CaRb2H4 [No. 139] was studied in DFT (PBEsol), where its energy of formation equals -0.35 eV/atom. MgYAg [P-62m] was studied in DFT (r2SCAN), where its energy of formation equals -0.30 eV/atom. Within DFT (PBE), MnP-type PdGe is found to have an energy of formation of -0.46 eV/atom. Within DFT (PBEsol), ordered In0.75Ga0.25Te [No. 121] is found to have an energy of formation of -0.26 eV/atom. SiGe2C2 [No. 8] was studied in DFT (PBE), where its energy of formation equals 0.76 eV/atom. Within PET-OMat-S (machine-learned potential), ordered Ti0.25Zr0.75S2 [No. 166] is found to have an energy of formation of -1.48 eV/atom. Within revTPSS, ordered Cd0.25Hg0.25Zn0.5Se0.5S0.5 [No. 6] (remark: doubtful: it includes the strain energy of another functional's geometry) is found to have an energy of formation of -0.46 eV/atom. NiCoB2 [No. 11] was studied in DFT (PBEsol), where its energy of formation equals -0.39 eV/atom.